DFT results

According to MACE-MPA-0 (machine-learned potential), Ir₂O₅Pb₂ (P4/mmm) has an energy of formation of -0.7 eV per atom.

According to DFT (PBE), Si5C3 (P-43m) has an energy of formation of 0.2 eV per atom.

At the DFT (PBEsol) level, Ge₃Se₂SnTe₂ (C2/m) shows an energy of formation of -0.2 eV per atom.

According to DFT-LDA, Cu₂HgZr (Fm3̄m) (remark: doubtful: it includes the strain energy of another functional's geometry) has an energy of formation of -0.2 eV per atom.